When a (110)-oriented RhKCs$_2$F$_6$ surface (space group Fm$\bar{3}$m) (film 9.6 angstroms in thickness) is calculated with hybrid DFT (HSE06), the mean nearest-neighbor separation is 2.240 Å, the film thickness measured between the outermost atomic centers is 8.979 Å and the shortest interatomic distance is 1.952 Å.

When a (11$\bar{2}$0)-oriented MoW$_2$TaP$_4$ surface (space group P$\bar{6}$m2) (film 6.5 angstroms in thickness) is calculated with DFT (r2SCAN), the mean nearest-neighbor separation is 2.412 Å, the film thickness measured between the outermost atomic centers is 5.208 Å and the shortest interatomic distance is 2.356 Å.